- Cd4SeS3 (P-43m): r2SCAN+rVV10 max. AOFM for longitudinal acoustic waves 9.34 10⁻¹⁵ s³/kg, max. Brillouin FOM (n⁷p²/ρv) 38.0 10⁻⁹ m² s/kg, pressure derivative of the average refractive index (dn/dP) -3.10 10⁻³ per GPa, maximum stress-optic constant C 36.57 per TPa
- hexagonal potassium neodymium sulfide (KNd2S3) (P63/mmc, #194): r²SCAN atomic volume 26 A^3/atom
- hexagonal Mg-Ir-Sn compound Mg2IrSn (P63/mmc, #194): r²SCAN calculated bandgap 0.0 eV
- monoclinic ordered MgGeAs1.5P0.5 (C2, #5): r²SCAN net magnetic moment μ 0.0 μ_B/atom
- triclinic lutetium vanadium oxide (LuV2O6) (P-1, #2): r2SCAN+U maximum local moment m_max 0.70 μ_B, magnetization 0.00 T
- cubic ordered W0.5Mo0.5 (Fd-3m, #227): Meep, on r2SCAN photomask dense-line image contrast 90.1 %, mask-induced best-focus difference between two pitches 12.5 nm
- rhombohedral calcium vanadium oxide (CaVO2) (R-3m, #166), temperature: 300, mass of: Ca, mass: 6.9: Boltzmann equation in the hybrid HSE06, with Ca's mass set to 6.9 HSE06-BTE average phonon linewidth normalized by frequency at 300 K with mass substitution on one element 0.80 %, κC/(κP + κC) at T = 300 K (phonon BTE, HSE06, mass substitution on one element) 0.51 %, four-phonon scattering fraction for heat-carrying phonons at 300 K (BTE, HSE06, one element's mass changed) 6.0 %, median mean free path for heat conduction at 300 K from the phonon Boltzmann equation with HSE06 and a modified mass for one element 61.1 nm
- orthorhombic gadolinium tungsten oxide (Gd2WO6) (P212121, #19): r²SCAN (remark: the magnetic order is undecided) maximum local moment m_max 6.87 μ_B, magnetization 0.00 T, energy of the lowest non-ferromagnetic order relative to the ferromagnetic state -1 meV per magnetic atom
- monoclinic scandium zirconium telluride (ScZr4Te8) (C2/m, #12): r²SCAN mass density 6.11 g/cm3, formation energy ΔEcp relative to the most competing phases -2 meV/atom, E_coh per atom 4.61 eV atom⁻¹, N(EF) 0.44 per eV per atom
- rhombohedral O6Rb2TeTi (R3, #146): the Bethe-Salpeter equation (on r2SCAN's bands) lowest singlet exciton binding energy from the Bethe–Salpeter equation 1.174 eV, singlet–triplet exchange splitting of the lowest exciton 108.0 meV, offset above S1 of the lowest singlet exciton that is not optically dark 250 meV, energy of the first bright exciton relative to the lowest singlet exciton 960 meV
- AuBe5-type Cu5Zr: r2SCAN, for the best-conducting or the mean polarisation (remark: above a zero of ε1 at 0.42 eV that is too damped to count) energy of the lowest-lying plasmon mode for the most conducting or the mean polarization 9.95 eV
- beta-Li3PO4 (Pmn21): TASK TASK-calculated energy separation between the lowest direct gap and the fundamental gap 0.10 eV
- tetragonal ordered Cu3Ta0.5Nb0.5S4 (P-4m2, #115): Boltzmann equation in r2SCAN off-diagonal share of the lattice thermal conductivity at 300 K from r2SCAN Boltzmann transport 2.79 %, max-to-min anisotropy ratio of the phonon thermal conductivity at 300 K from r²SCAN BTE calculations 1.03, smallest principal value of the lattice thermal conductivity tensor at 300 K from the Boltzmann transport equation with r²SCAN 4.03 W/(m K), mean relative phonon linewidth at 300 K (r2SCAN) 2.3 %, κl,avg at T = 300 K (r²SCAN) 4.07 W/(m K)
- double perovskite La2NiO6Ti: r2SCAN+U shear modulus μ 82 GPa, Young modulus 211 GPa
- monoclinic ordered CuInSe0.5S1.5 (C2, #5): HSE06 atomic volume 22 A^3/atom
- Sc2Ni2Zn (Immm): linear response in r2SCAN λe-ph 0.33
- tetragonal gadolinium oxytelluride (Gd2O2Te) (I4/mmm, #139): r2SCAN, with HSE06's ε∞ static εr 22
- V(PO4)(OH) (P-1): r2SCAN+U enthalpy of formation -2.2 eV atom⁻¹
- monoclinic Cu2HgSe2SiTe2 (C2, #5): r2SCAN+rVV10 largest principal value of the r2SCAN BTE lattice thermal conductivity tensor at 300 K 1.73 W/(m K)
- rhombohedral tin vanadium oxide (SnV6O12) (R-3, #148): r²SCAN (remark: the magnetic order is undecided) net magnetic moment μ 0.5 μ_B/atom
- NaWO3 (Pm-3m): r2SCAN, for the best-conducting or the mean polarisation energy of the lowest-lying plasmon mode for the most conducting or the mean polarization 2.58 eV
- orthorhombic yttrium beryllium oxide (Y2BeO4) (Pnma, #62): HSE06 calculated minimum vertical gap between the valence and conduction bands 5.77 eV
- rhombohedral gadolinium bismuth telluride (GdBiTe3) (R3m, #160): HSE06 calculated bandgap 1.5 eV
- monoclinic lithium titanium sulfide (LiTi2S4) (C2/m, #12), (100) slab: r2SCAN+rVV10 surface energy σ 0.4 J/m2